Computed values

When an O atom (bonded to 1 In and 2 Ga at 1.84 to 2.12 Å) in amorphous InGaZnO4 (cooled at 270 K/ps) (defect-free, quenched sample 3) is calculated with LAK on r2SCAN geometries (remark: such values missed their lab check; a learned potential made the glass), the quadrupole coupling C_Q of ¹⁷O is 4.69 MHz.